Computed values

Rh4Ni (I4/m); DFT (r2SCAN); a 5.933 Å; c lattice constant 3.745 Å; density 11.85 g/cm^3; mean nearest-neighbour distance 2.634 Å; average nearest-neighbor distance around Rh (CN = 12) 2.653 Å
Pb2CdSnTe4(110) surface (P4mm), d_slab = 6.3 Å; DFT (r2SCAN); E_vac − E_VBM 4.40 eV
YTaN2 (R-3m), (10-10) surface, 5.6 Å film; hybrid DFT (HSE06); vacuum work function 3.49 eV
CaCuAl(100) surface (Pnma), d_slab = 10.5 Å; GAM; N(E) within ~0.2 eV of E_F 0.485 states/eV per atom
Ca4MgAg (P4/mmm), In substituting for Mg, 25% In; DFT-PBEsol; N(E) within ~0.4 eV of E_F 0.844 states/eV per atom
BaAg2SiS2Te2(100) surface (C2), d_slab = 10.7 Å; DFT (r2SCAN); calculated electronic band gap 1.75 eV
ordered In0.5Al0.5Sb0.5As0.5(11-20) surface (P3m1), d_slab = 4.3 Å; hybrid DFT (HSE06); γ_surf 0.44 J m-2
HfZr3Sb2As2 (P3m1), Bi substituting for As (next to 6 Zr), 1 in 8; DFT-PBEsol; substitution energy 2.42 eV
ordered Cd0.5Hg0.25Zn0.25Te (R3m); DFT-PBEsol; calculated widest band gap in the vicinity of the Fermi level 0.218 eV; calculated gap between the highest occupied and lowest unoccupied levels 0.218 eV
CaCuAs (P-6m2), neutral point defect V_Ca, supercell size: 24 atoms, reference: pure elements; hybrid DFT (HSE06) (remark: doubtful: it includes the strain energy of another functional's geometry); E_form 3.58 eV
ordered Cs0.5Rb0.5InBr2 (C2); hybrid DFT (HSE06) (remark: doubtful: it relaxed to a cell whose proportions differ from the given one's by over 8%); energy of mixing ΔE_mix (reference states: CsInBr2 and RbInBr2, both in space group C2/c) 3.796 meV atom⁻¹
Hf2FeIr2CoGa2 (P-4m2), point defect Al_Ga, dopant: Al, 25%; WC; N(E) within ~0.4 eV of E_F 0.410 states/eV per atom; spin polarization near E_F 0.22 %; total spin magnetic moment of the cell 1.532 μ_B; max. atomic spin moment m_s 0.913 μ_B
L12 Ni3Ge, point defect Pd_Ge, 1 in every 8 substituted; DFT (r2SCAN); N(E) within ~0.4 eV of E_F 0.785 states/eV per atom; spin polarization near E_F -30.90 %; total spin magnetic moment of the cell 4.467 μ_B; max. atomic spin moment m_s 0.212 μ_B
Ag2CuAl4(010) surface (Imm2), d_slab = 9.6 Å; DFT-PBEsol (remark: doubtful: the cell's symmetry or starting geometry may have kept it from a lower structure); γ_surf 1.17 J m-2
BaZn, slab model of the (110) surface, about 11 Å thick, with zirconium in place of the outermost barium; optB88-vdW; N(E) within ~0.2 eV of E_F 1.219 states/eV per atom
MnCu2Zn6 (C2/m), (010) surface, 5.7 Å film; DFT-PBEsol (remark: not the ground state); vacuum work function 4.35 eV
ThCr2Si2-type SrCo2Si2; DFT (r2SCAN); N(E) within ~0.4 eV of E_F 0.450 states/eV per atom
NaLiMnI3Br (P1); DFT (r2SCAN); ΔE_f -1.36 eV atom⁻¹
TaRu5Si4(101) surface (P4/mmm), d_slab = 11.4 Å; DFT-PBEsol; vacuum work function 4.65 eV
ordered GaAs0.5Sb0.5(010) surface (Pmn2_1), d_slab = 16.7 Å; hybrid DFT (HSE06); E_vac − E_VBM 5.03 eV
Co3Ga2Ge2(100) surface (Immm), d_slab = 9.7 Å; hybrid DFT (HSE06) (remark: doubtful: it includes the strain energy of another functional's geometry); γ_surf 1.42 J m-2
Na3Sr2CaSb2Bi(010) surface (Amm2), d_slab = 7.0 Å; HISS; calculated electronic band gap 0.76 eV
BaRh2Sb (R-3m), point defect Ge_Sb, 1 in every 8 substituted; hybrid DFT (HSE06); substitution energy 0.40 eV
Y2Pt2Sn3 (P-1); PET-MAD-S 1.6 (machine-learned potential); atomic volume 22.4 Å³/atom
SrIrZn2 (R3m), point defect Ba_Sr, 1 in every 8 substituted; r²SCAN+SOC (remark: doubtful: it includes the strain energy of another functional's geometry); substitution energy 0.06 eV
Ta5W4Cu (P4/mmm); DFT-PBEsol; calculated electronic band gap 0.00 eV
Fe2Ni5 (C2/m); DFT (LDA) (remark: doubtful: it includes the strain energy of another functional's geometry); ΔE_f -0.02 eV atom⁻¹
vanadium dioxide(R); DFT (LDA); N(E) within ~0.2 eV of E_F 0.530 states/eV per atom; spin polarization near E_F 83.90 %; max. atomic spin moment m_s 1.113 μ_B
RhCo2Ni(100) surface (I4/mmm), d_slab = 7.1 Å; DFT (r2SCAN); mean nearest-neighbour distance 2.490 Å; film thickness (nucleus to nucleus) 5.455 Å; closest atom–atom distance 2.484 Å
CaMgIn(10-10) surface (P-62m), d_slab = 13.8 Å; PET-OMAD-S (machine-learned potential); γ_surf 0.80 J m-2
NaBa3TaO6 (R-3c), point defect Bi_Ta, 1 in every 4 substituted; hybrid DFT (HSE06); calculated widest band gap in the vicinity of the Fermi level 4.101 eV; calculated gap between the highest occupied and lowest unoccupied levels 4.101 eV
ordered Zr0.5Ti0.5Pt5 (C2/m); DFT-PBEsol; atomic volume 15.3 Å³/atom